Simulation summary

crystal & space group & functional & result \\
\hline
BaW(PO4)2 & C2/m & HSE06 & theoretical energy gap 1.78 eV \\
KNaSO4 & P-3m1 & r2SCAN & energy separation ΔE to the next valence band 0.00 eV \\